We ran r2SCAN on Na interstitial at the Si-core 30° Shockley partial dislocation in SiC (space group #216) (Burgers vector 1/6⟨112⟩, line along ⟨110⟩, glide plane (111), core structure: glide set, with its core atoms paired along the line, one defect per 12.3 Å of line) and found that its shortest interatomic distance to Na at the core in charge state +1 is 2.13 Å, its net atomic charge of Na at the dislocation core from Löwdin population analysis, charge state +1 is 0.81 e, its separation between the most favourable binding site and the centre of the dislocation core in charge state +1 is 0.6 Å and its excess Voronoi volume of its most stable site in the clean dislocation core, for charge state +1 is 7.7 %.